DFT results

DFT-LDA predicts that a neutral Cr-site vacancy in Cr1 Ru1 Ta2 [#225] (32-atom supercell) has a density of states within about 0.4 eV of the Fermi level of 0.437 states/eV per atom. DFT (PBEsol) gives the (10-10) surface plane of h-ScRuSi (thickness t = 5.9 Å) a density of states within about 0.2 eV of the Fermi level of 0.857 states/eV per atom. r2SCAN meta-GGA predicts that the (110) surface plane of As1 Ba1 Cu1 [#109] (thickness t = 4.7 Å) has a surface energy of 0.6 J/m2. HSE06 hybrid DFT predicts that neutral Si on the Fe site (14-fold site) in B5 Fe12 Si1 [#71] (36-atom supercell) (remark: doubtful: the cells may differ in a second way, such as a distortion that only some of them made, so their differences needn't come from the stated change) has a density of states within about 0.4 eV of the Fermi level of 0.285 states/eV per atom, a spin polarisation near the Fermi level of -26.47 %, a net spin moment of the cell of 60.17 μB and a largest spin moment on one atom of 2.987 μB. rVV10 predicts that the (10-10) surface of Mg5Cu [P-62m] (9.2 Å film) has a work function of 3.6 eV. DFT (PBEsol) predicts that a neutral F-site vacancy in F1 Fe1 O3 Sr2 [#107] (vs. pure elements, 28 atoms/cell) has a formation energy of 5.8 eV. PET-MAD-S 1.6+D3(BJ) (machine-learned potential) gives a neutral Hg-site vacancy in Hg1 S1 [#136] (32-atom supercell, Hg-rich conditions) a formation energy of 2.2 eV. rev-vdW-DF2 gives the (100) surface of CaNi2Ga2 [P4/nmm] (8.2 Å film) (remark: doubtful: it includes the strain energy of another functional's geometry) a surface energy of 1.3 J/m2. HLE16 predicts that the (001) surface plane of Cu1 Ga1 O1 S1 [#14] (thickness t = 14.7 Å) has a calculated band gap of 1.7 eV. HSE03 gives the (100) surface of TaCu [P4/nmm] (11.1 Å film) a density of states within about 0.2 eV of the Fermi level of 0.670 states/eV per atom. r²SCAN+SOC gives the (100) surface plane of Al1 Pt5 [#12] (thickness t = 17.2 Å) a density of states within about 0.2 eV of the Fermi level of 0.734 states/eV per atom. r2SCAN meta-GGA predicts that Br1 F6 Rb1 [#166] has a hole mass (harmonic mean over directions) of 4.184 m_e. HSE06 hybrid DFT predicts that As incorporated on the Te sublattice (next to 3 In) in Ag1 In5 Te8 [#111] (site fraction 1/16) has a calculated gap between filled and empty levels of 0.000 eV, a net spin moment of the cell of 1 μB and a largest spin moment on one atom of 0.169 μB. r2SCAN meta-GGA predicts that ordered Hg0.75Cd0.25Se0.25S0.25Te0.5 [#6] has a density of 7.127 g/cm³, a mean distance to the nearest neighbour of 2.666 Å, a lattice constant a of 7.732 Å, a lattice constant b of 4.465 Å, a lattice constant c of 14.81 Å and a β of the conventional cell of 100.1 °. HSE06 hybrid DFT predicts that Al1 N6 Sc2 Y3 [#8] has a calculated widest gap near the Fermi level of 1.295 eV and a calculated gap between filled and empty levels of 1.295 eV. DFT (PBEsol) predicts that Ba5Ag2Sn [Fmmm] has a density of states within about 0.4 eV of the Fermi level of 0.959 states/eV per atom. HSE06 hybrid DFT predicts that Ba6 Ni5 O15 [#155] has a calculated widest gap near the Fermi level of 2.463 eV, a calculated gap between filled and empty levels of 2.463 eV and a largest spin moment on one atom of 1.698 μB. r²SCAN+D4+SOC gives neutral Rb on the Fr site in Fr1 Rb1 Sb3 [#69] (vs. pure elements, 30 atoms/cell) a formation energy of 0.1 eV. HSE06 hybrid DFT gives Sb incorporated on the Si sublattice (next to 6 Ni and 2 Si) in Ni3 Pt1 Si4 [#11] (site fraction 1/16) a substitution energy of 1.2 eV. r2SCAN meta-GGA gives a neutral Ti-site vacancy in ordered Mg0.5Zn0.5TiPd2 [#166] (32-atom supercell) a mean outward shift of the defect site's first shell of neighbours of 0.003 Å and a largest shift of a host atom of 0.303 Å. DFT (PBEsol) predicts that ordered Cu4Si0.5Ge0.5 [#83] has a density of states within about 0.4 eV of the Fermi level of 0.263 states/eV per atom, a highest zone-centre vibration of the computed cell of 283.3 cm⁻¹ and an energy of mixing from Cu4Ge and Cu4Si in the C2/m structure of 0.859 meV/atom. PET-OMat-S (machine-learned potential) predicts that the (100) surface plane of ordered Sn0.5Ge0.5S0.5Se0.5 [#59] (thickness t = 8.0 Å) has a surface energy of 0.2 J/m2. r²SCAN+SOC gives Y incorporated on the In sublattice in rock-salt InP [#225] (site fraction 1/16) (remark: doubtful) a substitution energy of -3.0 eV. r2SCAN meta-GGA predicts that the (110) surface plane of Se4 V3 [#12] (thickness t = 6.4 Å) (remark: not the ground state) has a calculated band gap of 0.3 eV.